Computed values

| compound | space group | system | theory | ionization potential [eV] |
|---|---|---|---|---|
| rhombohedral tetraaluminium tricarbide (10-11) | R-3m | terminated by Al over C, Al and C, from the bulk band edges | r2SCAN | 4.40 |
| ordered Sn0.5Ge0.5Te (001) | Pnma | terminated by Ge over Te, from the bulk band edges | HSE06 | 4.66 |